Calculated properties

Compound & Space group & Case & Functional & Result \\
\hline
trigonal Sc3GaCN & P-3m1 & germanium substitutional on gallium, 1 in every 6 substituted & r²SCAN & lattice constant a 3.245 Å; mean distance from the doped site to its 12 nearest neighbours 3.132 Å \\
cubic NbCo2Cu & Fm-3m & nickel substitutional on copper, 1 in every 8 substituted & r²SCAN & lattice constant a 5.793 Å; mean distance from the doped site to its 8 nearest neighbours 2.517 Å; change in volume per atom -0.227 % \\
cubic Ta3Al2C & P4132 & silicon substitutional on carbon, 1 in every 4 substituted & r²SCAN & lattice constant a 7.171 Å; mean distance from the doped site to its 6 nearest neighbours 2.429 Å; change in volume per atom 4.671 % \\
trigonal ordered PtS1.6Se0.4 & P-3m1 & phosphorus substitutional on sulfur (site 1 of 4), 1 in every 24 substituted & r²SCAN+D3(BJ) & lattice constant a 3.594 Å; lattice constant c 25.11 Å; mean distance from the doped site to its 3 nearest neighbours 2.358 Å; change in volume per atom -1.739 % \\
triclinic W2RuSe4 & P-1 & - & r²SCAN & lattice constant a 6.688 Å; lattice constant b 6.694 Å; lattice constant c 6.843 Å \\
orthorhombic SrRh2Zn2 & Fmmm & indium substitutional on zinc (5-fold site), 1 in every 12 substituted & r²SCAN & lattice constant a 6.047 Å; lattice constant b 6.051 Å; lattice constant c 21.02 Å; mean distance from the doped site to its 5 nearest neighbours 2.668 Å; change in volume per atom 1.861 % \\
Mo4S2SeTe5 & P3m1 & As substituting for S (site 2 of 2), 1 in 6 & r²SCAN+rVV10 & lattice constant a 3.433 Å; lattice constant c 26.91 Å; mean distance from the doped site to its 3 nearest neighbours 2.552 Å; change in volume per atom -0.426 % \\
tetragonal Ta4Mo & I4/mmm & - & r²SCAN & lattice constant a 3.255 Å; lattice constant c 16.50 Å; density 15.57 g/cm³; mean distance to the nearest neighbour 2.809 Å; shortest distance between two atoms 2.786 Å \\